Relaxed structures from a DFT study of Y on Ir's site at the 1/2⟨110⟩ edge dislocation in Ir (Fm-3m)

They can include metastable forms and reference structures, such as a clean host or a free molecule. Learned potentials proposed many of the starting structures, and made any amorphous part.

The host after the guest has left (Ir744), relaxed in PBEsol with the first 504 atoms held:
744
Lattice="42.242 0 0 0.0701 26.5451 2.3458 0 0 9.383" pbc="T T T"
Ir 19.674 1.133 0.743
Ir 2.668 1.22 0.73
Ir 16.853 1.278 0.72
Ir 5.489 1.352 0.706
Ir 8.315 1.439 0.677
Ir 11.181 1.449 0.669
Ir 14.026 1.4 0.69
Ir 28.224 7.383 0.734
Ir 30.926 7.353 0.733
Ir 33.63 7.372 0.733
Ir 36.332 7.435 0.734
Ir 25.526 7.457 0.736
Ir 39.026 7.532 0.736
Ir 22.84 7.565 0.741
Ir 41.702 7.654 0.747
Ir 42.103 1.085 0.75
Ir 20.177 7.7 0.76
Ir 2.107 7.796 0.775
Ir 17.555 7.863 0.803
Ir 4.707 7.96 0.83
Ir 7.276 8.044 0.896
Ir 9.841 8.022 0.949
Ir 12.414 8.031 0.931
Ir 14.977 8.009 0.867
Ir 6.8 3.602 1.431
Ir 9.733 3.622 1.377
Ir 12.665 3.618 1.392
Ir 21.181 3.238 1.515
Ir 40.616 3.198 1.523
Ir 1.162 3.329 1.503
Ir 18.383 3.382 1.49
Ir 3.962 3.468 1.474
Ir 15.565 3.534 1.456
Ir 26.924 9.634 1.507
Ir 29.598 9.582 1.502
Ir 32.273 9.576 1.502
Ir 34.949 9.616 1.505
Ir 24.257 9.728 1.515
Ir 37.622 9.698 1.511
Ir 40.283 9.813 1.522
Ir 0.686 9.95 1.541
Ir 21.604 9.854 1.529
Ir 40.096 16.521 1.542
Ir 21.813 16.566 1.547
Ir 18.97 10.005 1.554
Ir 3.313 10.1 1.57
Ir 5.931 10.223 1.606
Ir 13.737 10.248 1.623
Ir 16.351 10.158 1.589
Ir 8.541 10.271 1.633
Ir 11.137 10.272 1.638
Ir 0.492 16.664 1.564
Ir 19.172 16.71 1.567
Ir 3.149 16.787 1.577
Ir 16.514 16.827 1.579
Ir 5.818 16.881 1.584
Ir 8.494 16.936 1.588
Ir 11.169 16.945 1.59
Ir 13.844 16.908 1.586
Ir 8.284 5.759 2.011
Ir 11.192 5.761 1.983
Ir 14.15 5.728 2.069
Ir 17.116 5.632 2.23
Ir 5.264 5.703 2.182
Ir 39.138 5.327 2.3
Ir 22.684 5.359 2.296
Ir 41.892 5.447 2.288
Ir 19.923 5.49 2.277
Ir 2.424 5.579 2.26
Ir 28.289 11.823 2.272
Ir 33.597 11.81 2.27
Ir 25.635 11.898 2.285
Ir 36.253 11.873 2.282
Ir 22.99 12.017 2.301
Ir 38.904 11.98 2.296
Ir 41.544 12.115 2.315
Ir 20.355 12.164 2.323
Ir 1.937 12.261 2.339
Ir 41.312 18.822 2.337
Ir 20.597 18.867 2.339
Ir 1.424 25.523 2.329
Ir 4.221 25.648 2.309
Ir 18.241 25.573 2.321
Ir 7.017 25.749 2.291
Ir 15.44 25.696 2.301
Ir 9.823 25.798 2.282
Ir 12.638 25.779 2.285
Ir 17.726 12.317 2.352
Ir 4.569 12.395 2.368
Ir 15.094 12.433 2.383
Ir 7.204 12.476 2.398
Ir 9.835 12.503 2.415
Ir 12.462 12.49 2.409
Ir 1.739 18.95 2.353
Ir 17.926 18.993 2.353
Ir 4.428 19.056 2.357
Ir 7.128 19.131 2.358
Ir 15.235 19.091 2.356
Ir 9.832 19.166 2.358
Ir 12.534 19.152 2.358
Ir 6.901 1.404 3.036
Ir 12.611 1.437 3.022
Ir 9.741 1.451 3.015
Ir 40.702 1.019 3.105
Ir 21.08 1.062 3.099
Ir 1.263 1.153 3.086
Ir 18.266 1.205 3.077
Ir 4.078 1.289 3.065
Ir 15.44 1.345 3.052
Ir 26.874 7.415 3.08
Ir 29.575 7.362 3.079
Ir 32.278 7.357 3.079
Ir 34.981 7.399 3.079
Ir 24.181 7.507 3.083
Ir 37.68 7.48 3.08
Ir 21.505 7.63 3.094
Ir 40.367 7.59 3.086
Ir 0.788 7.722 3.104
Ir 18.86 7.777 3.123
Ir 3.413 7.877 3.145
Ir 21.742 14.33 3.109
Ir 40.161 14.284 3.102
Ir 0.554 14.429 3.126
Ir 19.109 14.479 3.132
Ir 3.196 14.561 3.144
Ir 16.465 14.604 3.149
Ir 0.226 21.094 3.146
Ir 19.435 21.139 3.143
Ir 2.979 21.211 3.135
Ir 5.723 21.307 3.128
Ir 13.938 21.339 3.125
Ir 16.682 21.254 3.132
Ir 8.463 21.368 3.123
Ir 11.2 21.38 3.123
Ir 16.264 7.949 3.179
Ir 5.994 8.019 3.209
Ir 13.695 8.034 3.247
Ir 5.849 14.661 3.157
Ir 8.505 14.715 3.168
Ir 11.159 14.723 3.171
Ir 13.813 14.687 3.163
Ir 8.557 8.041 3.273
Ir 11.129 8.018 3.297
Ir 8.262 3.624 3.741
Ir 11.193 3.619 3.722
Ir 19.783 3.308 3.849
Ir 2.56 3.398 3.836
Ir 5.374 3.54 3.803
Ir 16.979 3.456 3.82
Ir 14.134 3.597 3.773
Ir 28.261 9.602 3.85
Ir 30.936 9.573 3.847
Ir 33.611 9.59 3.849
Ir 39.225 3.137 3.877
Ir 22.576 3.172 3.871
Ir 42.009 3.262 3.859
Ir 25.59 9.676 3.856
Ir 36.286 9.652 3.853
Ir 22.928 9.787 3.867
Ir 38.954 9.752 3.861
Ir 20.285 9.927 3.886
Ir 41.608 9.879 3.876
Ir 2.001 10.024 3.9
Ir 17.659 10.085 3.916
Ir 4.623 10.17 3.934
Ir 20.495 16.641 3.904
Ir 41.413 16.594 3.9
Ir 1.818 16.728 3.917
Ir 4.482 16.838 3.927
Ir 17.845 16.773 3.92
Ir 7.156 16.914 3.933
Ir 9.832 16.946 3.935
Ir 12.507 16.933 3.934
Ir 15.18 16.873 3.929
Ir 1.507 23.342 3.911
Ir 18.154 23.39 3.906
Ir 4.286 23.459 3.897
Ir 7.058 23.548 3.886
Ir 15.374 23.501 3.892
Ir 9.83 23.593 3.882
Ir 12.601 23.575 3.884
Ir 15.043 10.213 3.953
Ir 7.238 10.257 3.968
Ir 9.84 10.274 3.984
Ir 12.435 10.265 3.979
Ir 9.744 5.763 4.33
Ir 6.777 5.737 4.43
Ir 12.648 5.752 4.35
Ir 15.676 5.691 4.517
Ir 24.061 5.301 4.647
Ir 37.765 5.274 4.65
Ir 21.305 5.423 4.634
Ir 40.514 5.385 4.641
Ir 1.031 5.513 4.623
Ir 3.833 5.646 4.58
Ir 18.526 5.561 4.604
Ir 34.925 11.836 4.621
Ir 26.962 11.855 4.624
Ir 37.58 11.921 4.634
Ir 24.311 11.953 4.638
Ir 5.619 25.703 4.646
Ir 14.04 25.745 4.637
Ir 8.418 25.781 4.63
Ir 11.232 25.798 4.628
Ir 40.225 12.045 4.651
Ir 21.671 12.089 4.657
Ir 0.62 12.187 4.672
Ir 19.04 12.241 4.683
Ir 3.253 12.332 4.699
Ir 5.886 12.443 4.729
Ir 16.41 12.382 4.713
Ir 13.778 12.468 4.744
Ir 0.401 18.888 4.692
Ir 19.265 18.933 4.693
Ir 3.081 19.006 4.701
Ir 16.582 19.046 4.701
Ir 5.777 19.098 4.703
Ir 13.885 19.127 4.703
Ir 8.48 19.154 4.704
Ir 11.183 19.165 4.704
Ir 19.644 25.504 4.677
Ir 42.266 25.457 4.684
Ir 2.823 25.587 4.665
Ir 16.84 25.638 4.656
Ir 8.52 12.495 4.755
Ir 11.148 12.501 4.761
Ir 19.675 1.132 5.434
Ir 42.103 1.085 5.442
Ir 2.668 1.22 5.422
Ir 16.853 1.279 5.411
Ir 5.489 1.353 5.398
Ir 8.315 1.439 5.369
Ir 11.181 1.449 5.36
Ir 14.027 1.4 5.381
Ir 28.224 7.383 5.425
Ir 30.926 7.353 5.424
Ir 33.63 7.372 5.425
Ir 36.332 7.435 5.425
Ir 25.526 7.457 5.427
Ir 39.026 7.532 5.428
Ir 22.84 7.565 5.433
Ir 41.702 7.653 5.439
Ir 38.845 14.211 5.434
Ir 23.057 14.252 5.441
Ir 20.177 7.7 5.451
Ir 2.107 7.796 5.467
Ir 17.555 7.863 5.494
Ir 4.706 7.96 5.521
Ir 20.427 14.406 5.467
Ir 41.478 14.357 5.46
Ir 1.874 14.498 5.481
Ir 17.789 14.546 5.487
Ir 4.521 14.617 5.497
Ir 7.177 14.694 5.509
Ir 9.832 14.725 5.517
Ir 12.485 14.711 5.514
Ir 15.139 14.652 5.502
Ir 1.604 21.155 5.486
Ir 18.057 21.2 5.483
Ir 4.352 21.263 5.477
Ir 7.094 21.343 5.471
Ir 15.309 21.3 5.474
Ir 9.832 21.38 5.468
Ir 12.568 21.366 5.469
Ir 7.276 8.044 5.588
Ir 9.841 8.022 5.641
Ir 12.414 8.031 5.622
Ir 14.977 8.009 5.559
Ir 15.564 3.534 6.148
Ir 6.8 3.602 6.122
Ir 9.733 3.622 6.068
Ir 12.665 3.618 6.084
Ir 21.181 3.238 6.207
Ir 40.616 3.198 6.214
Ir 1.162 3.329 6.194
Ir 18.384 3.381 6.181
Ir 3.962 3.468 6.166
Ir 26.924 9.634 6.198
Ir 29.598 9.582 6.194
Ir 32.273 9.576 6.193
Ir 34.949 9.616 6.197
Ir 24.257 9.728 6.206
Ir 37.622 9.698 6.203
Ir 40.283 9.813 6.213
Ir 0.686 9.95 6.232
Ir 21.604 9.854 6.221
Ir 18.97 10.005 6.245
Ir 40.096 16.521 6.234
Ir 21.813 16.566 6.238
Ir 2.897 23.403 6.249
Ir 16.763 23.449 6.244
Ir 5.673 23.508 6.236
Ir 13.988 23.544 6.232
Ir 8.444 23.577 6.229
Ir 11.215 23.592 6.228
Ir 3.313 10.1 6.262
Ir 5.931 10.223 6.298
Ir 13.737 10.248 6.314
Ir 16.351 10.158 6.28
Ir 8.541 10.271 6.324
Ir 11.137 10.272 6.33
Ir 0.492 16.664 6.256
Ir 19.172 16.71 6.259
Ir 3.149 16.787 6.269
Ir 16.514 16.827 6.271
Ir 5.818 16.881 6.276
Ir 8.494 16.936 6.28
Ir 11.169 16.945 6.281
Ir 13.844 16.908 6.277
Ir 0.115 23.28 6.266
Ir 19.548 23.326 6.261
Ir 8.284 5.759 6.702
Ir 11.192 5.761 6.675
Ir 14.15 5.728 6.76
Ir 17.116 5.632 6.922
Ir 5.264 5.703 6.873
Ir 39.138 5.327 6.992
Ir 22.684 5.359 6.987
Ir 41.892 5.447 6.98
Ir 19.923 5.49 6.968
Ir 2.424 5.579 6.952
Ir 28.289 11.823 6.963
Ir 33.597 11.81 6.962
Ir 25.635 11.898 6.976
Ir 36.253 11.873 6.973
Ir 22.99 12.017 6.993
Ir 38.904 11.98 6.988
Ir 41.544 12.115 7.006
Ir 20.355 12.164 7.015
Ir 1.936 12.261 7.031
Ir 17.726 12.317 7.043
Ir 41.312 18.822 7.029
Ir 20.597 18.867 7.031
Ir 1.739 18.95 7.044
Ir 17.926 18.993 7.044
Ir 4.428 19.056 7.048
Ir 7.128 19.131 7.049
Ir 15.235 19.091 7.048
Ir 9.832 19.166 7.05
Ir 12.534 19.152 7.049
Ir 1.424 25.523 7.02
Ir 4.221 25.648 7.001
Ir 18.241 25.573 7.013
Ir 7.017 25.749 6.983
Ir 15.441 25.696 6.992
Ir 9.823 25.798 6.973
Ir 12.638 25.779 6.977
Ir 4.569 12.395 7.059
Ir 15.094 12.433 7.075
Ir 7.204 12.476 7.089
Ir 9.835 12.503 7.106
Ir 12.462 12.49 7.101
Ir 15.44 1.345 7.743
Ir 6.901 1.405 7.728
Ir 12.611 1.437 7.714
Ir 9.741 1.451 7.706
Ir 40.702 1.019 7.797
Ir 21.08 1.062 7.791
Ir 1.264 1.153 7.778
Ir 18.266 1.205 7.769
Ir 4.078 1.289 7.756
Ir 26.874 7.415 7.772
Ir 29.575 7.362 7.77
Ir 32.278 7.357 7.77
Ir 34.981 7.399 7.771
Ir 24.181 7.507 7.775
Ir 37.68 7.48 7.772
Ir 21.505 7.63 7.786
Ir 40.367 7.59 7.777
Ir 0.788 7.722 7.796
Ir 18.86 7.777 7.815
Ir 3.413 7.877 7.837
Ir 21.742 14.33 7.801
Ir 40.161 14.284 7.794
Ir 0.554 14.429 7.817
Ir 19.109 14.479 7.824
Ir 3.196 14.561 7.835
Ir 16.465 14.604 7.841
Ir 5.849 14.661 7.849
Ir 0.226 21.094 7.838
Ir 19.435 21.139 7.835
Ir 2.979 21.211 7.827
Ir 5.723 21.307 7.819
Ir 13.938 21.339 7.817
Ir 16.682 21.254 7.824
Ir 8.463 21.368 7.815
Ir 11.2 21.38 7.814
Ir 16.264 7.949 7.87
Ir 5.994 8.019 7.9
Ir 13.695 8.034 7.938
Ir 8.505 14.715 7.86
Ir 11.159 14.723 7.863
Ir 13.813 14.687 7.855
Ir 8.558 8.041 7.964
Ir 11.129 8.018 7.988
Ir 8.262 3.625 8.433
Ir 11.194 3.619 8.413
Ir 19.783 3.308 8.541
Ir 2.56 3.398 8.527
Ir 5.374 3.54 8.494
Ir 16.979 3.456 8.511
Ir 14.134 3.597 8.465
Ir 28.261 9.602 8.542
Ir 30.935 9.573 8.539
Ir 33.611 9.59 8.54
Ir 25.59 9.676 8.547
Ir 36.286 9.652 8.545
Ir 39.225 3.137 8.568
Ir 22.576 3.172 8.562
Ir 42.009 3.262 8.551
Ir 22.928 9.787 8.558
Ir 38.954 9.752 8.553
Ir 20.285 9.927 8.577
Ir 41.608 9.879 8.567
Ir 2.001 10.024 8.591
Ir 17.659 10.085 8.608
Ir 4.623 10.17 8.625
Ir 15.043 10.213 8.644
Ir 20.495 16.641 8.596
Ir 41.413 16.594 8.592
Ir 1.818 16.728 8.609
Ir 4.482 16.838 8.619
Ir 17.845 16.773 8.612
Ir 7.156 16.914 8.624
Ir 9.832 16.946 8.627
Ir 12.507 16.933 8.625
Ir 15.18 16.873 8.62
Ir 1.507 23.342 8.603
Ir 18.154 23.39 8.598
Ir 4.286 23.459 8.588
Ir 7.058 23.548 8.577
Ir 15.374 23.501 8.583
Ir 9.83 23.593 8.574
Ir 12.601 23.575 8.575
Ir 7.238 10.257 8.659
Ir 9.84 10.274 8.675
Ir 12.435 10.265 8.671
Ir 9.744 5.764 9.022
Ir 12.648 5.752 9.041
Ir 6.776 5.737 9.122
Ir 15.676 5.691 9.209
Ir 24.061 5.301 9.339
Ir 37.765 5.274 9.342
Ir 21.305 5.423 9.326
Ir 40.515 5.385 9.332
Ir 1.031 5.513 9.315
Ir 3.833 5.646 9.271
Ir 18.526 5.561 9.295
Ir 34.925 11.836 9.313
Ir 26.962 11.855 9.315
Ir 37.58 11.921 9.326
Ir 24.311 11.953 9.33
Ir 40.225 12.045 9.342
Ir 21.671 12.089 9.349
Ir 16.84 25.638 9.348
Ir 5.619 25.703 9.337
Ir 14.04 25.745 9.329
Ir 8.418 25.781 9.322
Ir 11.232 25.798 9.319
Ir 0.62 12.187 9.363
Ir 19.04 12.241 9.374
Ir 3.253 12.332 9.39
Ir 5.886 12.443 9.421
Ir 16.41 12.382 9.404
Ir 8.52 12.495 9.446
Ir 13.777 12.468 9.436
Ir 0.401 18.888 9.384
Ir 19.265 18.933 9.385
Ir 3.081 19.006 9.393
Ir 16.582 19.046 9.392
Ir 5.777 19.098 9.395
Ir 13.885 19.127 9.395
Ir 8.48 19.154 9.395
Ir 11.183 19.165 9.395
Ir 19.644 25.504 9.369
Ir 42.266 25.457 9.375
Ir 2.823 25.587 9.356
Ir 11.148 12.501 9.452
Ir 38.845 14.211 10.126
Ir 23.057 14.252 10.132
Ir 20.427 14.406 10.159
Ir 41.478 14.357 10.152
Ir 1.874 14.498 10.172
Ir 17.789 14.546 10.179
Ir 4.521 14.617 10.188
Ir 7.177 14.694 10.201
Ir 9.832 14.725 10.209
Ir 12.485 14.711 10.206
Ir 15.139 14.652 10.194
Ir 1.604 21.155 10.178
Ir 18.057 21.2 10.175
Ir 4.352 21.263 10.168
Ir 7.094 21.343 10.162
Ir 15.309 21.3 10.166
Ir 9.832 21.38 10.16
Ir 12.568 21.366 10.161
Ir 2.897 23.403 10.941
Ir 16.763 23.449 10.936
Ir 5.673 23.508 10.928
Ir 13.988 23.544 10.924
Ir 8.444 23.577 10.92
Ir 11.215 23.592 10.92
Ir 0.115 23.28 10.957
Ir 19.548 23.326 10.952
Ir 30.898 0.629 0.758
Ir 28.103 0.719 0.758
Ir 33.694 0.706 0.76
Ir 36.519 0.85 0.765
Ir 25.275 0.875 0.761
Ir 22.474 1.004 0.756
Ir 39.313 0.967 0.762
Ir 29.53 2.898 1.527
Ir 32.282 2.892 1.528
Ir 26.761 2.988 1.525
Ir 35.049 2.97 1.528
Ir 23.969 3.116 1.525
Ir 37.837 3.087 1.53
Ir 29.673 16.214 1.495
Ir 32.233 16.205 1.493
Ir 27.059 16.287 1.504
Ir 34.847 16.266 1.501
Ir 24.442 16.423 1.531
Ir 37.465 16.387 1.526
Ir 30.957 18.928 2.171
Ir 30.916 5.12 2.304
Ir 33.644 5.146 2.302
Ir 25.442 5.244 2.298
Ir 28.186 5.157 2.301
Ir 36.386 5.222 2.3
Ir 30.942 11.788 2.267
Ir 28.453 18.422 2.256
Ir 33.46 18.409 2.251
Ir 25.878 18.581 2.286
Ir 36.036 18.551 2.281
Ir 23.255 18.723 2.326
Ir 38.657 18.683 2.322
Ir 29.551 24.961 2.329
Ir 32.371 24.952 2.33
Ir 23.828 25.313 2.344
Ir 38.09 25.279 2.349
Ir 21.034 25.443 2.337
Ir 40.879 25.399 2.342
Ir 26.64 25.176 2.351
Ir 35.284 25.155 2.354
Ir 29.632 14 3.047
Ir 32.264 13.993 3.046
Ir 29.501 0.661 3.101
Ir 32.295 0.654 3.102
Ir 26.684 0.8 3.107
Ir 35.111 0.78 3.11
Ir 23.876 0.939 3.105
Ir 37.914 0.908 3.109
Ir 34.895 14.048 3.061
Ir 27.002 14.069 3.065
Ir 24.373 14.192 3.089
Ir 37.527 14.158 3.083
Ir 22.156 21.009 3.144
Ir 39.749 20.968 3.147
Ir 27.633 20.739 3.198
Ir 34.267 20.723 3.208
Ir 37.024 20.846 3.169
Ir 24.88 20.877 3.165
Ir 28.364 16.246 3.837
Ir 30.953 16.192 3.834
Ir 33.542 16.232 3.834
Ir 30.953 20.86 3.781
Ir 28.15 2.934 3.871
Ir 30.906 2.881 3.876
Ir 33.662 2.923 3.872
Ir 36.445 3.031 3.876
Ir 25.363 3.054 3.872
Ir 36.153 16.327 3.861
Ir 25.753 16.356 3.865
Ir 23.132 16.497 3.886
Ir 38.776 16.457 3.881
Ir 29.227 22.802 3.932
Ir 32.687 22.794 3.937
Ir 26.462 22.998 3.942
Ir 35.452 22.974 3.946
Ir 23.688 23.136 3.927
Ir 38.224 23.1 3.931
Ir 40.989 23.22 3.921
Ir 20.919 23.264 3.916
Ir 29.552 5.13 4.649
Ir 32.279 5.125 4.649
Ir 26.817 5.195 4.644
Ir 35.012 5.179 4.646
Ir 29.613 11.785 4.617
Ir 32.272 11.779 4.616
Ir 29.707 18.41 4.562
Ir 32.208 18.408 4.56
Ir 27.154 18.5 4.613
Ir 34.762 18.475 4.609
Ir 37.352 18.615 4.654
Ir 24.562 18.651 4.659
Ir 21.931 18.797 4.68
Ir 39.979 18.753 4.677
Ir 30.963 24.882 4.673
Ir 28.074 25.084 4.692
Ir 33.85 25.069 4.695
Ir 25.23 25.246 4.693
Ir 36.69 25.219 4.697
Ir 39.485 25.339 4.691
Ir 22.431 25.378 4.686
Ir 30.898 0.629 5.45
Ir 28.103 0.719 5.449
Ir 22.474 1.004 5.448
Ir 28.321 14.034 5.402
Ir 30.948 13.983 5.386
Ir 33.575 14.021 5.399
Ir 25.686 14.124 5.424
Ir 36.212 14.096 5.419
Ir 33.694 0.706 5.452
Ir 36.519 0.849 5.457
Ir 25.275 0.875 5.453
Ir 39.313 0.967 5.453
Ir 26.279 20.815 5.533
Ir 35.623 20.79 5.54
Ir 23.519 20.942 5.494
Ir 38.385 20.905 5.497
Ir 41.12 21.029 5.49
Ir 20.784 21.074 5.488
Ir 29.102 20.694 5.642
Ir 32.792 20.693 5.655
Ir 29.53 2.898 6.218
Ir 32.282 2.892 6.219
Ir 26.761 2.988 6.216
Ir 35.049 2.97 6.219
Ir 23.969 3.116 6.217
Ir 37.837 3.087 6.221
Ir 29.673 16.213 6.186
Ir 32.233 16.204 6.184
Ir 27.059 16.287 6.196
Ir 34.847 16.266 6.192
Ir 24.442 16.422 6.222
Ir 37.465 16.387 6.218
Ir 30.941 22.623 6.3
Ir 27.845 22.914 6.299
Ir 34.072 22.898 6.303
Ir 36.842 23.038 6.281
Ir 25.071 23.068 6.277
Ir 22.308 23.2 6.267
Ir 39.602 23.16 6.271
Ir 28.453 18.421 6.947
Ir 33.459 18.408 6.943
Ir 30.957 18.933 6.862
Ir 30.915 5.12 6.996
Ir 33.645 5.146 6.993
Ir 25.441 5.244 6.989
Ir 28.186 5.157 6.992
Ir 36.386 5.222 6.991
Ir 30.942 11.788 6.959
Ir 25.878 18.581 6.978
Ir 36.036 18.551 6.973
Ir 23.255 18.723 7.017
Ir 38.656 18.683 7.014
Ir 29.551 24.962 7.02
Ir 32.371 24.952 7.021
Ir 26.64 25.176 7.042
Ir 35.284 25.155 7.046
Ir 23.828 25.313 7.036
Ir 38.09 25.279 7.04
Ir 21.034 25.442 7.028
Ir 40.879 25.399 7.034
Ir 29.632 14 7.739
Ir 32.264 13.993 7.737
Ir 29.501 0.661 7.793
Ir 32.295 0.654 7.794
Ir 26.684 0.8 7.798
Ir 35.111 0.78 7.801
Ir 23.877 0.939 7.796
Ir 37.914 0.908 7.801
Ir 34.895 14.048 7.753
Ir 27.002 14.069 7.757
Ir 24.373 14.192 7.78
Ir 37.527 14.158 7.775
Ir 22.156 21.009 7.836
Ir 39.749 20.968 7.838
Ir 27.633 20.739 7.889
Ir 34.267 20.723 7.899
Ir 37.024 20.846 7.861
Ir 24.881 20.877 7.856
Ir 28.364 16.246 8.529
Ir 30.953 16.192 8.526
Ir 33.541 16.233 8.525
Ir 30.953 20.862 8.475
Ir 28.15 2.934 8.562
Ir 30.906 2.881 8.567
Ir 33.662 2.923 8.564
Ir 36.445 3.031 8.567
Ir 25.363 3.054 8.563
Ir 36.153 16.327 8.552
Ir 25.753 16.356 8.556
Ir 23.132 16.497 8.577
Ir 38.776 16.457 8.573
Ir 29.227 22.803 8.624
Ir 32.687 22.794 8.628
Ir 26.462 22.997 8.633
Ir 35.452 22.974 8.637
Ir 23.688 23.136 8.619
Ir 38.224 23.101 8.622
Ir 40.989 23.22 8.612
Ir 20.919 23.264 8.608
Ir 29.552 5.13 9.34
Ir 32.279 5.125 9.341
Ir 26.817 5.195 9.336
Ir 35.012 5.179 9.337
Ir 29.613 11.785 9.308
Ir 32.271 11.779 9.307
Ir 29.707 18.411 9.252
Ir 32.208 18.408 9.251
Ir 27.154 18.499 9.305
Ir 34.762 18.475 9.3
Ir 37.351 18.615 9.346
Ir 24.562 18.651 9.35
Ir 21.932 18.797 9.371
Ir 39.979 18.753 9.368
Ir 30.963 24.882 9.365
Ir 28.074 25.084 9.384
Ir 33.85 25.069 9.386
Ir 25.23 25.246 9.384
Ir 36.69 25.219 9.388
Ir 39.485 25.339 9.383
Ir 22.431 25.378 9.378
Ir 28.321 14.035 10.094
Ir 30.948 13.984 10.077
Ir 33.575 14.021 10.091
Ir 25.686 14.124 10.116
Ir 36.212 14.096 10.111
Ir 26.279 20.815 10.225
Ir 35.623 20.79 10.231
Ir 23.519 20.942 10.185
Ir 38.385 20.905 10.189
Ir 41.12 21.029 10.182
Ir 20.784 21.074 10.179
Ir 29.104 20.694 10.335
Ir 32.792 20.692 10.348
Ir 30.943 22.623 10.993
Ir 27.845 22.914 10.99
Ir 34.072 22.898 10.994
Ir 36.842 23.038 10.972
Ir 25.071 23.068 10.968
Ir 22.308 23.2 10.959
Ir 39.602 23.16 10.963
